Task: estimate the r²SCAN result for ScTiNiSi2 [C2/m].
Answer: E_f -0.8 eV per atom

Q: What does r²SCAN give for YSc2Mg [P4mm]?
A: The E_f is 0.0 eV per atom.

Task: estimate the r2SCAN+rVV10 result for CsAuSb2 [C2/m].
Answer: E_f -0.4 eV per atom

Task: estimate the r²SCAN result for LaPdCuSi2 [I-4m2].
Answer: E_f -0.8 eV per atom

Task: estimate the r²SCAN result for Sc3PdGa2 [P4/mmm].
Answer: E_f -0.7 eV per atom

Task: estimate the r²SCAN result for Ag2PdCl2F2 [Cmce].
Answer: E_f -1.0 eV per atom

Q: What does r²SCAN give for Sc2Pt2InAl3 [Cm]?
A: The E_f is -1.0 eV per atom.

Task: estimate the r2SCAN+rVV10 result for Cs2TeCl4F2 [I4/mmm].
Answer: E_f -1.9 eV per atom

Q: What does r²SCAN give for Ti6In2H [Fm-3m]?
A: The E_f is -0.3 eV per atom.

Q: What does r2SCAN+rVV10 give for NaAcSe2 [R-3m]?
A: The E_f is -2.0 eV per atom.

Q: What does r²SCAN give for Co6ZnIn5 [Cmmm]?
A: The E_f is 0.2 eV per atom.

Task: estimate the r²SCAN result for Pd3Se4 [C2/m].
Answer: E_f -0.3 eV per atom

Task: estimate the r²SCAN result for LiAgIn2S4 [I-4].
Answer: E_f -0.9 eV per atom

Task: estimate the r²SCAN result for Y2Ni5Ga4 [Fmmm].
Answer: E_f -0.5 eV per atom

Task: estimate the r2SCAN+rVV10 result for Na3Y2ScSe6 [C2/m].
Answer: E_f -1.9 eV per atom

Q: What does r2SCAN+rVV10 give for LuAg3Cl6 [R-3]?
A: The E_f is -1.4 eV per atom.

Task: estimate the r²SCAN result for Y3PbC [Pm-3m].
Answer: E_f -0.7 eV per atom

Q: What does r²SCAN give for LiAgRhCl6 [P-31c]?
A: The E_f is -1.0 eV per atom.

Q: What does r²SCAN give for CaLaIn2 [Fm-3m]?
A: The E_f is -0.6 eV per atom.

Q: What does r²SCAN give for Pd6In3Ga [P2_1/m]?
A: The E_f is -0.6 eV per atom.

Task: estimate the r²SCAN result for ZrO2 (zirconia) [Pnma].
Answer: E_f -3.7 eV per atom
In the lab, ZrO2 (phase not stated) shows a formation enthalpy of -1090 kJ/mol (298 K).

Q: What does r²SCAN give for Ag2BiAsS4 [Imma]?
A: The E_f is -0.2 eV per atom.

Q: What does r²SCAN give for Cs2BaPu3O12 [P-1]?
A: The E_f is -2.6 eV per atom.

Task: estimate the r²SCAN result for Ca2Pd5As2 [P4/mmm].
Answer: E_f -0.8 eV per atom